Calculated properties

The (100) surface of K2Sn3Te5 (C2/m) (6.8 Å film) was studied in HSE06, where its calculated minimum vertical band gap equals 0.672 eV.
Within PBEsol, the Mn_Co defect (site 3 of 3) in Al6CuCo5 (Cmmm) (Mn doping level: 5%) is found to have a DOS within ~0.4 eV of EF of 0.568 states/eV per atom, an electron spin polarization in an energy window around EF of 2.60 % and a highest spin magnetic moment among all atomic sites of 0.096 μ_B.
In8Cu2Li2AsP3S8 (Pm) was studied in HSE06, where its calculated band-gap energy equals 1.3 eV.
Within PET-OMat-S+D3(BJ) (machine-learned potential), InAl4As3Sb2 (Cm) is found to have a θD^el of 297.7 K.